First-principles data

r²SCAN+rVV10 predicts that the band of the antisymmetric Si-O stretch of O bonded to Mo and Si (one mode per cell) at the reacting site after the step O-H* + (O)2MoCl3* → (O)3MoCl2* + HCl (earlier: MoCl5 binds at O-H and loses Cl as HCl, then the grafted group loses Cl as HCl to another O-H) on OH-terminated amorphous SiO2 (4.1 OH nm⁻²) (cell area 1.5 nm²) (remark: not checked against measurements; one small patch, and a learned potential made the glass; the product may have lower forms) has an out-of-plane IR intensity per cell of 2.0 km/mol. PBE0-D3(BJ) on r²SCAN+rVV10 geometries gives the reaction Hf-O + H2S → Hf-SH + H-O of one molecule with one Hf-O bond in HfO2 (amorphous) (local geometry of one bond selected for a low transition state: length 2.12 Å, Hf–O–Hf angles involving it 103° and 141°, 7 O nearest neighbours at the attacked Hf, 3 Hf at the leaving O) (remark: not checked against measurements; a learned potential made the glass; other bonds change too; the search is unsure in glasses with a metal) a pre-reactive complex energy relative to the separated reactants (free molecule and empty glass) of 0.16 eV.